DFT results

[rev-vdW-DF2] reaction step from IrF6* and AlH2* to IrF5* and AlH2F* on the Ir(111) facet (remark: a lower path, on which other bonds change too, may exist): breaking Ir-F bond distance at the TS = 2.56 angstrom, F–Al distance in the transition state, forming bond = 3.35 angstrom, rigid-slab imaginary frequency at the first-order saddle point, given as a positive number = 116 cm⁻¹, q_ads(TS), net Bader charge = -0.28 e, ZPE correction to the forward barrier = -0.02 eV